Calculated properties

Crystal  Space group  System  Functional  Remark  Result
La-Y-Co compound LaY3Co4  Imm2  -  r²SCAN  -  formation energy -0.09 eV/atom
MgZr2In  Fm-3m  -  LDA  without LO-TO splitting  highest zone-center phonon 252 cm-1
Hf2Nb2VN5  P3m1  -  WC  doubtful: it includes the strain energy of another functional's geometry  formation energy -1.36 eV/atom
BiSAt  P21/m  uniaxial [100] strain of +4.5%, laterally clamped  LDA  without LO-TO splitting  highest zone-center phonon 246 cm-1
Ca-Co-Ni compound Ca2CoNi2  C2/m  -  HSE06  not the ground state  formation energy -0.08 eV/atom
Pd-Pt-Ag compound Pd2Pt3Ag4  Fmm2  -  HISS  -  volume 16.0 Å³/atom
KNaMg2Ge4O10F2  C2/m  -  r2SCAN+rVV10  -  calculated band gap 4.18 eV
La3CuSiSe7  P63  -  vdW-DF3-opt1  -  formation energy -1.49 eV/atom